{"compound": "Cd2ZnS3", "space_group": "Imm2", "method": "r2SCAN with HSE06 band edges", "p type limit above valence band [eV]": -0.08, "n type limit below conduction band [eV]": -0.64}
{"compound": "Al2BiSb", "space_group": "I-42d", "method": "r2SCAN+rVV10 with HSE06 band edges", "p type limit above valence band [eV]": -0.43, "n type limit below conduction band [eV]": -0.06}